{"compound": "BeCd4MgSe2Te4", "space_group": "C2, monoclinic", "method": "optB88-vdW", "remark": "doubtful: it includes the strain energy of another functional's geometry", "ΔH_mix relative to BeCd2SeTe2 (Imm2) and MgCd2SeTe2 (Imm2) [meV atom⁻¹]": -10.15}